Simulation summary

When defect complex of an oxygen vacancy and an added nitrogen atom near the a-La2O3/a-SiO2 heterointerface (distance from interface 1 into the amorphous La2O3: 1.8 Å) is calculated with HISS (remark: one site in one model; the passivant doesn't stay bonded at the defect; includes a wider rearrangement of the stack; an unsure charge correction; its depth differs with its charge; the same calculation in HSE06 missed its lab check), the E(+4/+1) − EV, with EV of amorphous La2O3 is 2.78 eV.